Sc_i× in ScPbIO6 in P312 (27-atom cell) was studied in r2SCAN, where its total spin moment ms of the cell equals 0.999 Bohr magnetons and its largest single-site spin moment (m_max) equals 0.132 Bohr magnetons.
Within r2SCAN+rVV10, Cu_Ir (site 2 of 4) in 9M-barium iridium trioxide (1 in 6) is found to have a D(E) averaged from about 0.4 eV below to about 0.4 eV above EF of 0.366 states/eV per atom, a near-EF spin polarization of -42.58 %, a total spin moment ms of the cell of 5.995 Bohr magnetons and a largest single-site spin moment (m_max) of 0.829 Bohr magnetons.
Within HSE06, V_Se× (next to 1 Ta and 2 Zr) in a sheet of HfZrTa2Se8 (36-atom cell) is found to have a D(E) averaged from about 0.4 eV below to about 0.4 eV above EF of 0.177 states/eV per atom.
ZrPbO4 in I41md was studied in HSE06, where its volume per atom equals 13.3 A^3/atom.
Within r2SCAN+D3(BJ), Mg2Ga2S5 in C2/m is found to have an a-axis length of 6.370 Å, a lattice parameter b of 3.684 Å, a c of 15.16 Å, a ρ_calc of 3.253 g/cc, a ⟨dNN⟩ of 2.335 Å and an average distance from Ga to its 4 nearest neighbors of 2.303 Å.
Within HSE06, Cr_Pt in Sr3CuPtO6 in C2/c (1 in 4) (remark: not the ground state) is found to have a calculated energy separation between the highest filled and lowest empty states of 2.304 eV, a total spin moment ms of the cell of 6 Bohr magnetons and a largest single-site spin moment (m_max) of 1.778 Bohr magnetons.
Within r2SCAN+rVV10, the (10-10) surface of YNi4GaAl2 in R-3m (3.5 Å film) is found to have a surface energy σ of 2.04 J/m^2.
Within HSE06, V_Se× (site 1 of 2) in Cd2Hg3S3Se2 in Imm2 (30-atom cell, from the pure elements) (remark: doubtful: it includes the strain energy of another functional's geometry) is found to have a formation energy E_f of 2.13 eV.
Within PBEsol, ZrTi2Co3Cu6 in Fmmm is found to have an isotropic aggregate VP of 5.617 km s⁻¹, a S-wave velocity of the polycrystalline material of 2.753 km s⁻¹ and a Debye temperature from elastic constants of 399.2 K.
Within r2SCAN, a neutral H interstitial in Ca6RuO8 in I4/mmm (30-atom cell, from the pure elements) (remark: doubtful: the reference from which the result counts may be unsound) is found to have a formation energy E_f of 0.10 eV.
Within HSE06, BeMgGe2N4 in Ama2 (remark: doubtful: two programs disagree under PBEsol) is found to have an enthalpy of formation of -0.56 eV atom⁻¹.
Within LAK, Pb_Sn in Cd2SnSiAs4 in I-4 (1 in 4) is found to have a calculated largest spacing between adjacent energy levels near the Fermi level of 0.690 eV and a calculated energy separation between the highest filled and lowest empty states of 0.690 eV.
Within r2SCAN, Se substituting for Ga in chalcopyrite CuGaS2 in I-42d (10% Se) is found to have a calculated largest spacing between adjacent energy levels near the Fermi level of 1.022 eV and a calculated energy separation between the highest filled and lowest empty states of 0.151 eV. In experiments on undoped CuGaS2 (chalcopyrite, I-42d), the band gap is 2.44 eV.
The (11-20) surface of NaLuSe2 in R-3m (8.0 Å film) was studied in sX-LDA (remark: doubtful: it includes the strain energy of another functional's geometry), where its surface energy σ equals 0.83 J/m^2.
The (110) surface of Pd4Te in P-421c (11.4 Å film) was studied in PBEsol, where its D(E) averaged from about 0.2 eV below to about 0.2 eV above EF equals 0.896 states/eV per atom.
Within HISS, the (0001) surface of Pt2Te in P63/mmc (17.4 Å film) (remark: doubtful: it includes the strain energy of another functional's geometry) is found to have a surface energy σ of 1.89 J/m^2.
Within PBEsol, Pb_Ti in L12 TiCo3 in Pm-3m (1 in 8) is found to have a D(E) averaged from about 0.4 eV below to about 0.4 eV above EF of 1.256 states/eV per atom, a near-EF spin polarization of -49.50 % and a largest single-site spin moment (m_max) of 1.051 Bohr magnetons.
The (311) surface of AuIn2 in Fm-3m (9.9 Å film) was studied in HSE06, where its work function Φ equals 4.30 eV.
Sc substituting for Hf in HfTaV2Ge2 in P4mm (1 in 4) was studied in r2SCAN, where its D(E) averaged from about 0.4 eV below to about 0.4 eV above EF equals 0.424 states/eV per atom.
Within HSE06, Ge3Si3C4 in C2 is found to have a D(E) averaged from about 0.4 eV below to about 0.4 eV above EF of 0.085 states/eV per atom.
Within r2SCAN, Au_Pd× (site 2 of 3) in Pd5AuAl6 in P2/m (24-atom cell) is found to have a mean outward displacement of first-shell atoms from the defect site of 0.046 Å and a displacement d_max of the most displaced host atom of 0.066 Å.
The (11-20) surface of InAl3As4 in P3m1 (6.1 Å film) was studied in HLE16, where its calculated energy gap equals 1.65 eV.
Within LDA, the (001) surface of alpha-NaHg (7.7 Å film) is found to have a D(E) averaged from about 0.2 eV below to about 0.2 eV above EF of 0.351 states/eV per atom.
C_B in LaRu2In2B in P4/mmm (1 in 4) was studied in LDA (remark: doubtful: it includes the strain energy of another functional's geometry), where its substitution energy E_sub equals 0.93 eV.